Calculated properties

Formula, Space group, Case, Theory, Remark, Highest zone-center phonon frequency [cm⁻¹]
W4Se5STe2, P1, -, MACE-MPA-0+D3(BJ) (machine-learned potential), without LO-TO splitting, 354
Al2AsSb, Pmn21, at 4.5 GPa, DFT-PBEsol, without LO-TO splitting, 382
Cu2InScO4, P2/m, -, DFT (r2SCAN), without LO-TO splitting, 683
PbS2, Pnnm, -, PET-MAD-S 1.6 (machine-learned potential), without LO-TO splitting, 488
CaAl2O4, P21/m, "+1.6% biaxial strain in the (001) plane, other dimensions held", SevenNet-0 (machine-learned potential), without LO-TO splitting, 655
Sc2Ga2AlN5, R3m, -, PET-OMat-S (machine-learned potential), without LO-TO splitting, 727
CsZnBiF6, P312, -, DFT (r2SCAN), without LO-TO splitting, 436
LuAlO3, P21/m, -, DFT (LDA), without LO-TO splitting, 798
AgCuF6, P312, -, HISS, without LO-TO splitting, 577
HgZn4STe4, R3m, +1% [1-100] uniaxial strain, Stillinger-Weber (force field), without LO-TO splitting, 393
W2S3Te, P3m1, -, r²SCAN+D3(BJ), without LO-TO splitting, 427
NaICl, P1, -, DFT-PBEsol, without LO-TO splitting, 279
Li2ClBr, P-4m2, -, DFT-PBEsol, without LO-TO splitting, 381
In4Al3As2Sb5, R3m, +1% [0001] uniaxial strain, DFT (r2SCAN), without LO-TO splitting, 345
K2GaScO4, P2/m, -, DFT (r2SCAN), without LO-TO splitting, 569
In4NP3, P3m1, -, GFN1-xTB (tight binding), without LO-TO splitting, 418
MoTa3, Immm, at 8 GPa, DFT (r2SCAN), without LO-TO splitting, 227
CrB-type YSi, -, "under uniaxial strain of -4.5% in the [010] direction, other dimensions fixed", DFT-PBEsol, without LO-TO splitting, 378
T2-MgAl2C2, P-3m1, -, DFT-PBEsol, without LO-TO splitting, 651
Cd2PbS2Te, Imm2, -, hybrid DFT (HSE06), without LO-TO splitting, 283
ZrIrRhIn, I-4m2, -, hybrid DFT (HSE06), without LO-TO splitting, 217
Ca3S2Te, P-3m1, -, DFT-PBEsol, without LO-TO splitting, 290
Co2PdPt5, I4/mmm, -1.2% uniaxial strain along [001], DFT (r2SCAN), without LO-TO splitting, 240
Mg2Hg2S3Se, R3m, "-3% biaxial strain in the (11-20) plane, other dimensions held", DFT (r2SCAN), without LO-TO splitting, 387
NbRu3RhAl3, Amm2, -, DFT-PBEsol, without LO-TO splitting, 344
LaHfNi2, Amm2, -, MACE-MPA-0 (machine-learned potential), without LO-TO splitting, 166
In2Al3AsSb4, R3m, -, hybrid DFT (HSE06), without LO-TO splitting, 333
YTiInAl, P4mm, -, DFT-PBEsol, not the ground state; without LO-TO splitting, 261
SrCuAsF, P4/nmm, +1.12% shear strain between [100] and [001], DFT-PBEsol, without LO-TO splitting, 289
Ca2HfSnO6, C2/m, -, DFT-PBEsol, without LO-TO splitting, 767
InGaSb2, P2/m, -, PET-MAD-S 1.6 (machine-learned potential), doubtful; without LO-TO splitting, 138
InAl2As2Bi, Pm, on the lattice of InAl2As2Sb, SevenNet-0+D3(BJ) (machine-learned potential), without LO-TO splitting, 328